First-principles data

Cd3STe2 [Imm2] was studied in HSE06, where its lowest optical phonon frequency at Γ (imaginary shown as negative) equals 39.21 cm⁻¹.
Within r2SCAN, MgO [P3m1] is found to have a lowest optical phonon frequency at Γ (imaginary shown as negative) of 87.95 cm⁻¹, a mean electronic dielectric constant ε_∞ of 2.830, a directionally averaged long-wavelength refractive index of 1.682 and an optical birefringence (extraordinary minus ordinary) of 0.014. In experiments on MgO (Fm-3m), the electronic permittivity is 2.95 (table mostly at 300 K). In experiments on MgO (periclase, Fm-3m), the refractive index is 1.74 (visible light).